## elementary step Si3H8* → SiH3SiH2* + SiH3* over the Si termination of Mo3Si(110) in the presence of preadsorbed oxygen (17.0 atoms/nm²), 1.35 nm² cell
harmonic transition-state theory on optB88-vdW//rev-vdW-DF2 results
remark: the same calculation in rev-vdW-DF2 missed its lab check on clean surfaces' barriers; the layer has a lower arrangement that the search missed; the surface itself rearranges; the program warned about an electronic state; counts from the reactant's rearranged layer; the top may be too high, as its layer is in a higher form than the reactant's; the search may have missed a lower arrangement of the layer; may include a further rebuilding of the surface; no saddle, and the path may rise further
log10 of the reaction probability per collision from the gas (300 °C, if the layer doesn't block it): -23.0

## a-InGaZnO (In:Ga:Zn = 1:1:4), Zn atom (bonded to 4 O; 3.69 Å from the defect) at an O vacancy with one H 2.9 Å away (charge -1; as H on metal; the missing O was bonded to 4 Zn; the metals nearest to the vacant site are Zn at 1.1 Å, Zn at 1.6 Å, Zn at 2.2 Å, Zn at 3.2 Å and Zn at 3.3 Å)
DFT-r2SCAN results
remark: not checked against measurements; a learned potential made the glass; metals trap two of the electrons, and in HSE06 such forms are almost never as stable as charge +1; includes a lasting rearrangement of the glass; without the cell's charged background, about 0.2 eV higher per unit of positive charge; with the core hole its sign may differ
initial-state Zn 1s binding-energy shift (relative to its element's mean in the defect-free film): 0.05 eV
initial-state Zn 1s binding-energy shift (relative to the same atom without the defect): -0.07 eV

## Mo2C [Pbcn], N trapped at a vacancy of Mo, N next to 5 Mo, host C displaced off the lattice sites
RPBE on rescaled r2SCAN geometries results
remark: not checked against measurements; the lowest interstitial has a host atom off its site, which may take a high barrier to reach; in the undisturbed crystal it would dissolve less, bind to vacancies more strongly and perhaps move faster
binding energy of interstitial N to the vacancy (positive if they attract, without zero-point energy): 1.01 eV
binding energy of interstitial N to the vacancy (positive if they attract, with zero-point energy from r2SCAN): 1.01 eV

## aqueous reaction Si(CH3)2(OSiH3)(CH=CH2) + H3PO4 → Si(CH3)2(CH=CH2)(OP(O)(OH)2) + SiH3(OH), undissociated molecules at 1 mol/L in pure water, no explicit solvent
ωB97M-V/SMD//B3LYP-D4 results
remark: checked against only a few measurements
Gibbs energy of reaction at 25 °C: -0.2 kJ/mol
electronic energy of reaction: -6.7 kJ/mol